GGA-PBEsol run on TaNiB2 (tantalum nickel boride) [No. 62], (113) face, treated as non-magnetic finished: surface energy γ = 3.20 J m-2
r²SCAN, quasi-harmonic to first order run on Y3RuO6 [R-3] finished: average linear CTE at 300 K (r2SCAN) = 8.7 ppm/°C, average linear thermal expansion coefficient from 300 to 1000 K calculated with r2SCAN = 10.0 ppm/°C, r2SCAN-calculated mean Grüneisen constant at 300 K = 1.68, isochoric temperature derivative of pressure at 300 K from r2SCAN = 4.25 MPa/K
r2SCAN meta-GGA run on Sr3LaO4 [I4/mmm], (105) surface finished: surface energy γ = 0.67 J m-2
r²SCAN, with independent particles run on UB12 (uranium boride) [No. 225] finished: k_film(365 nm) = 2.79, real part of the film's complex refractive index at 365 nm = 2.59
r2SCAN meta-GGA run on (0001) BaHf(BO3)2 surface [No. 148] finished: E_vac − E_VBM = 4.31 eV
r2SCAN meta-GGA run on Sc3Nb4C3N4 [No. 166], spin-orbit: if heavy finished: logarithmic moment ω_log of the Eliashberg spectral function at the r2SCAN level, after any spin-orbit correction = 23.1 meV, clean-limit λ_L (r2SCAN, SOC-corrected where applicable) = 63 nm, ξ_clean (r²SCAN, incl. spin-orbit coupling correction, if any) = 30 nm, r2SCAN pairing gap variation over the Fermi surface, with spin-orbit correction if any = 80 %, λ⟨ω²⟩ (r2SCAN, with any SOC correction) = 1203 meV²
r2SCAN meta-GGA run on LaIr3B2 (lanthanum iridium boride) [No. 191], (11-22) face finished: surface energy γ = 1.63 J m-2
r²SCANh run on Ba4Ti4(CN2)F22 [No. 2] finished: calculated direct gap E_g^dir = 3.60 eV, calculated band gap in the presence of spin-orbit coupling = 3.59 eV, crystallographic density D_x = 4.21 g/cc, energy above the convex hull of competing phases = 30 meV per atom